Simulation summary

| compound | symmetry | case | functional | outward shift δz of outer O atoms with respect to mid-slab [Å] |
|---|---|---|---|---|
| MgPb₂TeO₆ | #225 | (110) surface plane, terminated by 2 O over Pb₂MgTeO₂ | DFT (r2SCAN) | -0.07 |